Simulation summary

YCI (space group C2/m) (orbitals: C I Y) was studied in r2SCAN+D4, where its calculated band gap of the free-standing monolayer equals 0.00 eV.
Within vdW-DF-cx, ReSeS (space group C2/c) is found to have a calculated band gap of the free-standing monolayer of 1.38 eV.